Computed values

Crystal & Space group & Case & Theory & Result \\
\hline
Cu3HgC & Pm-3m & (001) biaxial strain, ε = -2.4% & DFT-PBEsol & density of states within about 0.2 eV of the Fermi level 0.280 states/eV per atom \\
BaFe2PbO6 & P4/mmm & (001) biaxial strain, ε = -1.6% & DFT-r2SCAN & density of states within about 0.2 eV of the Fermi level 0.182 states/eV per atom; spin polarisation near the Fermi level 17.60 %; largest spin moment on one atom 3.289 μB \\
CuInI4 & R-3m & - & DFT-r2SCAN & density of states within about 0.2 eV of the Fermi level 0.950 states/eV per atom \\
Au2Ag & P63/mmc & - & DFT-PBEsol & density of states within about 0.2 eV of the Fermi level 0.254 states/eV per atom \\
NbSSe & - & 2D sheet, biaxial strain ε∥ = -0.75% & WC+SOC & density of states within about 0.2 eV of the Fermi level 0.900 states/eV per atom \\
TaSi3C3Sn & Pmm2 & - & DFT-PBE & density of states within about 0.2 eV of the Fermi level 0.348 states/eV per atom \\
SrCaPd4As4 & C2/m & - & DFT-PBE & density of states within about 0.2 eV of the Fermi level 0.413 states/eV per atom \\
Y2AlSi2 & Immm & - & DFT-r2SCAN & density of states within about 0.2 eV of the Fermi level 0.444 states/eV per atom \\